r2SCAN+rVV10 predicts that InN (F-43m) has a calculated electronic band gap of 0.00 eV. When it is measured, the band gap is 0.61 eV (zincblende, direct).
evGW@r2SCAN gives tetragonal lithium aluminum telluride (LiAlTe₂) (I4/mcm) a calculated electronic band gap of 2.27 eV.
vdW-DF2 predicts that monoclinic Au₃Ag₃H₄F₂ (Cm) has a calculated electronic band gap of 1.65 eV.
evGW0@r2SCAN predicts that Pb2Zn2S3Te (P3m1) has a calculated electronic band gap of 1.12 eV.
r²SCAN gives tetragonal Ru₃Pd₃Ta₂Si₄ (I4/mmm) a calculated electronic band gap of 0.00 eV.
HISS gives ramsdellite titania (Pnma) (under 20 GPa pressure) a calculated electronic band gap of 4.26 eV. Experiment gives TiO2 (phase not stated) at ambient pressure a band gap of 3.04 eV.
PBEsol+DMFT gives hexagonal WMoN₂ (P6̄m2) (with the lattice vectors of ZrWN₂) a calculated electronic band gap of 0.00 eV.
LDA predicts that tetragonal Mo₂LaSi₂C (P4/mmm) has a calculated electronic band gap of 0.00 eV.
r²SCAN gives orthorhombic AuCs₂Cl (Cmcm) ((001) in-plane biaxial strain of +2.4%, no out-of-plane cell relaxation) a calculated electronic band gap of 0.89 eV.
HSE06 gives CoRh4Al5 (P4/m) a calculated electronic band gap of 0.00 eV.
r²SCAN gives tetragonal Rb₄OBrI (I4mm) a calculated electronic band gap of 1.12 eV.
HSE06 gives rhombohedral CaMgO₂ (R3̄m) ((0001) in-plane biaxial strain of -0.8%) a calculated electronic band gap of 6.08 eV.